Simulation summary

HSE06 predicts that ScAgGa in Imm2, No. 44 has a density of electronic states g(E) within roughly 0.4 eV on either side of the Fermi level of 0.350 states/eV per atom.
r2SCAN predicts that HfV5 in Cmmm, No. 65 has a cell volume per atom of 14.7 A^3/atom.
HSE06 predicts that MnSn4 in Im-3m has a density of electronic states g(E) within roughly 0.2 eV on either side of the Fermi level of 0.369 states/eV per atom, a spin polarization near the Fermi level of 26.52 %, an isotropic shear modulus μ (Hill approximation) of 26.93 GPa, a VRH Young's modulus of 68.44 GPa, a C11 of 85.73 GPa and a C12 of 31.75 GPa.
r2SCAN gives MgZnS2 in Pna21, No. 33 (+1% biaxial strain in the (001) plane, other dimensions held) a strain-induced change in total energy of 2.071 meV atom⁻¹ and a direction-averaged in-plane stress σ_ip (positive for tension) of 1.535 GPa.